## pristine Ru(0001) against a methylated amorphous SiO₂ model of SiOCH bearing 2.8 Si-CH₃ and 1.4 OH groups per nm², initial uptake of bis(ethylcyclopentadienyl)ruthenium after the inhibitor diethyl sulfide (100 Pa; a layer with a one-molecule gap in each cell wherever it stays), p_precursor = 10 Pa
transition-state theory on rev-vdW-DF2//r2SCAN+rVV10 (no better than guessing on published processes) results
remark: this method missed its lab check on sticking probabilities; first steps on ideal surfaces, not a film's selectivity; one patch of a glass that a learned potential made; the limits are for a further step that takes 1 s or no time; the slab may have a lower form; this approach missed its lab check on selectivity; uptake on Ru(0001) is rough; uptake on SiOCH may be too high
lower limit of log_10[R_uptake(Ru(0001))/R_uptake(SiOCH)] at 150 °C: 17.6
upper bound for the uptake rate on Ru(0001) relative to that on SiOCH, as log10, at 150 °C: 20.6